DFT results

- w-AlN, silicon atom occupying an aluminum lattice site, in the q = +1 charge state: r2SCAN nearest-neighbor Si–N distance (4 N atoms) 1.78 Å, k_stretch(Si–N) for the 4 nearest N atoms 11.7 eV/Å²
- c-BN, silicon interstitial defect, electrically neutral: PBEsol (remark: from a small supercell, whose images affect the defect strongly) nearest-neighbor Si–N distance (2 N atoms) 1.72 Å, k_stretch(Si–N) for the 2 nearest N atoms 19.8 eV/Å², interatomic distance r(Si–N) to the 3rd closest N atom 1.77 Å, Si–N stretching force constant for the 3rd nearest N atom 15.6 eV/Å², 4th shortest Si–N interatomic distance 1.87 Å, spring constant along the line from silicon to the 4th closest nitrogen atom 5.8 eV/Å²